Calculated properties

Compound & Symmetry & System & Theory & Remark & Result \\
\hline
Hf0.5Zr0.5O2:Y (Pca2₁, 6.25% cation-site substitution, 1.56% of O sites vacant for charge balance) & - & (111) film at -2% biaxial strain, one quasi-random Hf15Zr15Y2O63 cell, lowest unconstrained path found for polarization reversal in 32 formula units & r2SCAN+rVV10 & not checked against measurements & ferroelectric switching energy barrier 33.1 meV per formula unit \\
the reaction Ru(PhEt)(chd)* → Ru(cyclo[C(CHCH3)CHCHCHCHCH])(chd)* + H* on Ru(0001) precovered with 5.0 O per nm² & - & 1.59 nm² cell, PhEt: ethylbenzene, chd: 1,3-cyclohexadiene & harmonic transition-state theory on optB88-vdW//rev-vdW-DF2 & the same calculation in rev-vdW-DF2 missed its lab check on clean surfaces' barriers; any barrier to entering the layer is left out; may be too fast, as any rise to the separated fragments isn't counted & log10 of the reactive uptake coefficient at 300 °C, excluding site blocking by the layer 0.0 \\
amorphous indium gallium zinc oxide with an atomic ratio of In:Ga:Zn = 4:2:3 & - & In atom (neighbours O at 2.08, 2.08, 2.10, 2.14 and 2.22 Å; nearest metal Zn at 2.97 Å; 3.18 Å from the defect) at interstitial H (charge 0; as H on metal; nearest metals Zn at 1.7 Å, In at 2.4 Å, Zn at 3.0 Å, In at 3.2 Å and Zn at 3.2 Å) & r2SCAN & a learned potential made the glass; the structure isn't a minimum in HSE06; this method's Ga and In couplings were 30 to 70% too small in two measured radicals; the isotropic part lacks core polarization; this form is never the stable one in HSE06 & isotropic hyperfine parameter a for In-115 -31.9 MHz; A_min(¹¹⁵In) (hyperfine principal value of smallest magnitude) -31.4 MHz; ¹¹⁵In A-tensor principal value (middle by absolute value) -31.8 MHz; principal hyperfine parameter Aii of ¹¹⁵In (largest in magnitude) -32.6 MHz \\
aqueous-phase complex formation equilibrium [In(H2O)6]³⁺ + NCS⁻ ⇄ [In(NCS)(H2O)5]²⁺ + H2O & - & ligand, in any protonation state: thiocyanate & DLPNO-CCSD(T)/CBS//B3LYP-D4 plus ωB97M-V/SMD solvation with no outer waters & the same calculation in ωB97M-V/SMD missed its lab check; the method's mean absolute error on like measurements is 9.5 log units & log K for binding at 25 °C 9.0 \\
zinc sulphide & #216 & intrinsic stacking fault on (111), under 3% compressive strain along the plane's normal, counting the work against that constant stress, repeated every 51 Å & r2SCAN & not checked against measurements; a shift away from the gap comes only from the repetition & computed narrowing of the energy gap Eg -0.020 eV; ΔE_VBM (E_VBM minus that of the perfect crystal) -0.008 eV; conduction band offset relative to the perfect crystal (positive upward) 0.012 eV \\
bare W(110) & - & surface W atom (bonded to 10 W, and to C of the adsorbate; 0.1 Å above the adsorbate-free surface's top heavy atom; one of 3 alike) beside reacted CoCp(CO)2 (split into C6H5CoO (on W) and CO (on W)), coverage 0.88 per nm² & r2SCAN on r2SCAN+rVV10 geometries & other products may be lower & ground-state Bader charge of W 0.26 e; Bader charge on W in the core-hole state, including the charge of the hole -0.34 e; range (max − min) of W 4f7/2 shifts over like atoms in the initial-state approximation 0.41 eV \\
antiparallel-stacked HfSe2 bilayer (interlayer sliding, AbC AcB → AbC BaC) & - & under a vertical pressure of 8 GPa, sites lettered from the bottom, anions in capitals & LDA & not checked against measurements & cell parameter a (kept at the isolated-layer value) 3.674 Å; change in the vacuum-to-vacuum electric potential difference, top minus bottom -250.4 mV; half the magnitude of the change in 2D out-of-plane polarization on switching 1.108 pC/m; sliding barrier ΔE 56.95 meV per unit cell; E_barrier/A for interlayer sliding 4.871 meV Å⁻²; critical shear stress for interlayer sliding 1149 MPa \\
the Σ11 (113)[1-10] symmetric tilt grain boundary in L12 Al3Sc & - & - & RPBE & not checked against measurements & grain-boundary energy, γGB 0.435 J m-2 \\
one Au adatom on unsupported puckered single-layer GeS & - & - & rev-vdW-DF2 & not checked against measurements & formation enthalpy of the neutral defect with respect to fcc Au 1.71 eV \\
slab model of the orthorhombic Pca21 HfO2 (001) surface (free-standing, 4 cation layers) & - & polar axis c, in-plane lattice relaxed, with areas as cut, bare, faces named by its polarization as cut & r2SCAN+rVV10 & not checked against measurements; the film left that phase as it relaxed, and what it became depends on the search & average cation Bader charge in cation layer 1 (counted from the positive polar surface) 2.59 e; average cation Bader charge in cation layer 2 (counted from the positive polar surface) 2.65 e; average cation Bader charge in cation layer 3 (counted from the positive polar surface) 2.65 e; average cation Bader charge in cation layer 4 (counted from the positive polar surface) 2.59 e \\
SiH2N(CH3)2* decomposition to N(CH3)2* + SiH2* on an Si-terminated IrSi(011) slab with axes labelled so that b < a < c & - & - & harmonic transition-state theory on RPBE//rev-vdW-DF2 & - & 200 °C forward rate constant, log10(k/s⁻¹) 8.1; 300 °C forward rate constant, log10(k/s⁻¹) 9.1; 400 °C forward rate constant, log10(k/s⁻¹) 9.8; log10 kb (s⁻¹ per site, unit coverages) at 300 °C 8.8 \\
180° ferroelectric domain wall lying in the (10-10) plane of wurtzite GaN & - & the zigzag inversion boundary IDB*, at -1% biaxial strain across the polar axis & PBEsol & not checked against measurements & EDW 338.3 mJ/m²; energy barrier for domain-wall motion by one step, per unit area 578.4 mJ/m²; change in polarization across the domain wall 275.6 μC/cm2 \\
4H-silicon carbide & #186 & Fe interstitial defect, in its lowest form at each charge & DD-r2SCAN & not checked against measurements & ΔV_rel (q = +1, EF = EV) 9.4 Å³; V_rel (q = +1, EF = CBM) 9.8 Å³; change in formation energy per unit tensile biaxial strain in the (001) plane for charge state +1 with the Fermi level at the valence band maximum -309 meV/%; formation energy strain slope, uniaxial tension ∥ [100], q = +1, EF − E_VBM = 0 -123 meV/% \\
amorphous indium gallium zinc oxide with an atomic ratio of In:Ga:Zn = 1:3:2 & - & In atom (neighbours O at 2.09, 2.10, 2.22, 2.42 and 2.47 Å; nearest metal Zn at 3.14 Å; 2.26 Å from the defect) with the most spin in its sphere at an O vacancy (charge +1; the missing O was bonded to 1 In, 1 Ga and 1 Zn; nearest metals In at 2.3 Å, Zn at 2.3 Å, Ga at 2.6 Å, Zn at 3.2 Å and Ga at 3.6 Å) & r2SCAN & a learned potential made the glass; it may ionize in a larger cell; this form is never the stable one in HSE06 & integrated s spin density within the atom's PAW sphere 0.073 electrons; p contribution to the atom's net spin in its projector augmented-wave (PAW) sphere 0.048 electrons; d-orbital spin population in the atom's PAW sphere 0.013 electrons \\
α-cristobalite SiO2(101) terminated by 4.9 non-geminal single silanol groups per nm² & - & reaction O-Hf(C5H5)(NMe2)2* + H → O-Hf(C5H5)(NMe2)(NMeCH2)* + H2 (hydrogen abstraction by a radical; following O-H* + HfCp(NMe2)3 → O-Hf(C5H5)(NMe2)2* + HNMe2; the grafted Hf is bonded to one O of the surface), 1.63 nm² cell & HSE06-D3(BJ)//r2SCAN+rVV10 & not checked against measurements & activation energy from the adsorbed state 0.03 eV; ΔE‡ measured from the infinitely separated reactants 0.09 eV; Ea,rev (from adsorbed products) 0.66 eV; overall energy barrier including desorption (largest rise from any state to a later one) 0.09 eV \\
gaseous Zn(NHtBu)2 & - & name: bis(tert-butylamido)zinc & binary-encounter-Bethe (BEB) theory on Hartree-Fock orbitals with an ωB97M-V threshold & not checked against measurements & total electron-impact ionization cross section at 8 eV 0.0132 Å²; total electron-impact ionization cross section at 10 eV 0.471 Å²; total electron-impact ionization cross section at 12 eV 1.10 Å²; total electron-impact ionization cross section at 15 eV 3.25 Å²; total electron-impact ionization cross section at 20 eV 9.17 Å²; total electron-impact ionization cross section at 30 eV 18.2 Å² \\
fully oxygen-covered TiN(111), with the O adatoms extending the N sublattice and a third of them carrying H & - & adsorbed atomic N, coverage 1.08 per nm² & r2SCAN on r2SCAN+rVV10 geometries & an idealized termination; a bond of the surface opens & work function with the adsorbate present 3.81 eV \\
theta-tantalum nitride & - & Y atom occupying a Ta lattice site & PBEsol & not checked against measurements & V_rel 5.5 Å³; solute local moment 0.0 Bohr magnetons; change in total magnetic moment due to the defect 0.0 Bohr magnetons; dE_f/dε for biaxial strain in the (001) plane, tension positive -238 meV/%; strain coefficient of the formation energy for uniaxial stress along [100], tension positive -84 meV/% \\
fluorinated wurtzite ZnO(10-10), with 11.9 F per nm² & - & surface O atom (bonded to 3 Zn, and to Hf of the adsorbate; 1.7 Å below the adsorbate-free surface's top heavy atom) beside reacted HfCl4 (split into Cl3Hf (on F, O and Zn) and Cl (on Zn)), coverage 0.75 per nm² & HSE06 ΔSCF on r2SCAN+rVV10 geometries & its lab check passed, but had no case like this; the surface is metastable, as it has a lower form; other products may be lower & binding energy Eb of the oxygen 1s level with respect to the vacuum level of the surface without adsorbates (calibrated to one measured line) 537.61 eV; XPS chemical shift of O 1s from the substrate component 0.36 eV \\
the gas-phase abstraction Ir(EtCp)(cod) + OH → Ir(cyclo[C(CHCH3)CHCHCHCH])(cod) + H2O & - & cod: 1,5-cyclooctadiene & ωB97X-D3(BJ) & - & Hirshfeld atomic charge of iridium in product 1 0.19 e; d(O–H) of the new bond in the second product 0.96 Å; Mayer bond order of the second product's new oxygen–hydrogen bond 1.00; O Hirshfeld charge (product 2) -0.33 e \\
isolated neutral Ni–Ba atom pair & - & lowest electronic state found, head-on collision, by centre-of-mass energy & scalar-relativistic MP2 & not checked against measurements; far from CCSD(T), as second order isn't enough & internuclear separation at closest approach for E = 1 eV 1.684 Å; internuclear separation at closest approach for E = 3 eV 1.627 Å; internuclear separation at closest approach for E = 10 eV 1.498 Å \\
O-site vacancy in 1:5 Ga:Zn amorphous oxide (cation atomic ratio) & - & 150-atom sample no. 5, Fermi level at the conduction band minimum, against ½O2 & HISS & a learned potential made the glass; not checked against measurements & site-minimum formation energy, charge +2 4.13 eV; site-minimum formation energy, charge 0 3.15 eV \\
amorphous indium gallium zinc oxide with an atomic ratio of In:Ga:Zn = 4:1:1 & - & O atom (bonded to 3 In and 1 Zn; 3.97 Å from the defect) at an O vacancy (charge +2; the missing O was bonded to 2 In, 1 Ga and 1 Zn; nearest metals Ga at 2.3 Å, In at 2.3 Å, In at 2.5 Å, Zn at 2.7 Å and In at 3.6 Å) & r2SCAN & such values missed their lab check; a learned potential made the glass; includes a lasting rearrangement of the glass & ¹⁷O QCC (C_Q) 1.41 MHz; electric-field-gradient (EFG) asymmetry η 0.39 \\
dissociation of adsorbed IrI2 into adsorbed IrI and I on the Al/Ir-terminated IrAl(110) surface & - & - & rev-vdW-DF2 & this method puts whole depositions too far uphill & energy of reaction with all species adsorbed separately 0.45 eV \\
indium nitride & - & W interstitial defect & r2SCAN & the guest may have taken a host atom's site & Q_Bader(W), q = +6 2.43 e \\
gas-phase electron-impact dissociative ionization e + CuO2 → CuO⁺ + O + 2e & - & - & CCSD(T)//ωB97X-D3(BJ) & not checked against measurements; a ground state's spin is unsure & thermodynamic threshold energy at 0 K 11.81 eV \\
Ca- and Mo-codoped o-ZrO2 (Pca2₁), Ca at 3.12% and Mo at 3.12% of the cation sublattice & - & stress-free, one quasi-random Zr30CaMoO64 cell, uniform polarization reversal with oxygen crossing the cation planes, through Pbcm & r2SCAN+rVV10 & - & average anion displacement during polarization switching, measured against the cations 0.707 Å; effective charge of an anion over its travel -2.02 e \\
H2O* dissociation to OH* + H* on CO/Rh(111) with 9.9 CO species/nm² & - & 1.01 nm² cell & harmonic transition-state theory on rev-vdW-DF2 & this method missed its lab check on clean surfaces' barriers & 200 °C forward rate constant, log10(k/s⁻¹) -0.7; 300 °C forward rate constant, log10(k/s⁻¹) 1.8; 400 °C forward rate constant, log10(k/s⁻¹) 3.5; log10 kb (s⁻¹ per site, unit coverages) at 300 °C 7.7; log10 of the reactive uptake coefficient at 300 °C, excluding site blocking by the layer -8.1 \\
single Ta atom on a freestanding h-BN sheet, one layer thick, with one N atom removed & - & where it lands from above & r2SCAN+rVV10 & this method missed its lab check & vertical displacement from the sheet midplane, upward positive 1.82 Å \\
Si(100)-(2×1):Cl with one Cl on each dimer atom & - & etch step (*Si)2(*SiCl)SiCl + HCl(g) → (*Si)2SiCl2 + *SiHCl (HCl breaking the Si-Si dimer bond), 1.18 nm² cell & r2SCAN+rVV10 & - & Si-Cl distance of the newly formed bond in the product 2.07 Å; Si-H distance of the newly formed bond in the product 1.50 Å \\
•Si≡Si2O dangling-bond center close to the interface in HfO2/nitrided SiO2/Si(001) & - & 0.4 Å into the Si from interface 4, the lower (001) face of Si against SiO2, total charge 0, reaction: Si• + H2 → Si-H + H & r2SCAN & one path at one site in one model; the released atom ends up bonded, not free; more than one step, with one saddle converged; only H's modes are counted; the same calculation in HSE06 missed its lab check & zero-point energy correction to the forward activation energy, with hydrogen -0.106 eV; zero-point energy of the transition state minus that of the reactant state, with deuterium -0.075 eV; ΔZPE of the reverse barrier with hydrogen -0.208 eV; ΔE_ZPE,rev (D) -0.147 eV; zero-point energy contribution to ΔE of reaction, with hydrogen 0.102 eV; difference in zero-point energy between products and reactants, with deuterium 0.072 eV \\
uncovered (110) face of molybdenum & - & surface Mo atom (bonded to 10 Mo, and to Cl of the adsorbate; level with the adsorbate-free surface's top heavy atom; one of 5 alike) beside the adsorbed product of the step MoO2Cl* → MoO2* + Cl* (earlier: MoO2Cl2 dissociates at its bond to Cl), coverage 0.89 per nm² & r2SCAN+rVV10 & the product may have lower forms & lower end of the Mo–Mo bond-length range 2.65 Å; longest Mo–Mo bond length 3.17 Å; d(Mo–Cl_ads) 2.57 Å \\